Calculated properties

| Formula | Symmetry | Case | Functional | Remark | Result |
|---|---|---|---|---|---|
| hexagonal La$_{2}$O$_{3}$ | P$\bar{3}$m1 | complex formed by Y at the La position and an O vacancy, charge 0, on the O site with 6 La at 2.73 Å, atom: O with 5 La at 2.68 to 2.75 Å and 1 Y at 2.80 Å, 2.8 Å from the defect | r2SCAN | leaves out electrons in basins with no nucleus | ground-state Bader charge of O -1.45 e; O Bader charge variation ΔQ with respect to the perfect lattice -0.01 e |
| MeCpH adsorbed on Hf/N-terminated HfN(100) | - | MeCpH: 1-methylcyclopentadiene | rev-vdW-DF2 | this method missed its lab check on binding energies | Gibbs free energy change on adsorption (harmonic) at 200 °C and 10 Pa -0.30 eV; Gibbs free energy change on adsorption (harmonic) at 300 °C and 10 Pa -0.01 eV; Gibbs free energy change on adsorption (harmonic) at 400 °C and 10 Pa 0.27 eV |
| amorphous In-Ga-Zn oxide (In:Ga:Zn = 2:1:1) | - | Zn atom (bonded to 5 O; to 4 O without the defect; 3.00 Å from the defect) at an O vacancy with one H 3.4 Å away (charge -1; as H on metal; the missing O was bonded to 3 In and 1 Zn; the metals nearest to the vacant site are Ga at 1.6 Å, In at 1.7 Å, In at 2.4 Å, Zn at 3.0 Å and In at 3.6 Å) | r2SCAN | not checked against measurements; a learned potential made the glass; metals trap two of the electrons, and in HSE06 such forms are almost never as stable as charge +1; without the cell's charged background, about 0.2 eV higher per unit of positive charge; with the core hole its sign may differ | initial-state Zn 1s core-level binding energy shift relative to the Zn average in the defect-free film -0.43 eV; initial-state Zn 1s core-level binding energy shift relative to the same atom in the defect-free structure -0.26 eV |
| GaEt3 adsorbed on bare Al(111) | - | coverage 0.91 per nm², intact | r2SCAN+rVV10 | at best metastable, as a reacted form is lower in r2SCAN+rVV10 | surface preparation energy (distortion to the adsorption geometry) 0.01 eV; adsorbate preparation energy 0.61 eV; interaction energy between the deformed adsorbate and the deformed surface -1.35 eV; nonlocal dispersion contribution to the adsorption energy -0.50 eV |
| α-cristobalite SiO$_{2}$(101) surface with 4.9 NH$_{2}$ groups per nm² | - | etch step (*O)SiF3 + HCl(g) → *OH + SiClF3(g) (HCl breaking the last Si-O back bond; once the site has reacted with 2 HF), 1.63 nm² cell | transition-state theory on HSE06-D3(BJ)//r2SCAN+rVV10 with a CCSD(T) cluster correction | r2SCAN+rVV10 missed its lab check on barriers; a higher saddle may lie on the way; the surface is metastable, as it has a lower form | log10 reaction rate (s⁻¹ per free site, from gas, 1 Torr, 25 °C) -18.4; log10 reaction rate (s⁻¹ per free site, from gas, 1 Torr, 250 °C) -9.6; log10 reaction rate (s⁻¹ per free site, from gas, 1 Torr, 600 °C) -4.9 |
| amorphous indium gallium oxide with an atomic In:Ga ratio of 1:1 | - | O atom (bonded to 3 Ga; 3.14 Å from the defect) at an O vacancy holding two H (charge 0; as two H on metals; the missing O was bonded to 3 Ga; nearest metals Ga at 1.6 Å, Ga at 2.1 Å, Ga at 2.4 Å, In at 3.3 Å and Ga at 3.4 Å) | r2SCAN | such values missed their lab check; a learned potential made the glass; includes a lasting rearrangement of the glass | ¹⁷O quadrupolar coupling constant C_Q 5.13 MHz; asymmetry parameter η of the electric field gradient tensor 0.69 |
| clean, 2×1-reconstructed (001) face of germanium | - | band of the Ge-H stretch of GeH bonded to three Ge (one mode per cell) at the reacting site after the step AsH3(g) → AsH2* + H* (at the two atoms of one dimer (bare Ge and bare Ge)), 2.6 nm² cell | r2SCAN+rVV10 | the product may have lower forms | mean length of the bonds involved in the stretch 1.542 Å; Cartesian IFC between the bonded atoms in the bond direction 15.0 eV/Å² |
| antiparallel ZnBr$_{2}$/HfSe$_{2}$ heterobilayer (CdI$_{2}$-type ZnBr$_{2}$ on top) in AbC BaC stacking | - | sites lettered from the bottom, anions in capitals, strained to a common lattice | optB86b-vdW | not checked against measurements | vacuum-aligned VBM (upper-side vacuum) -5.569 eV; conduction band minimum relative to the top vacuum level -5.082 eV |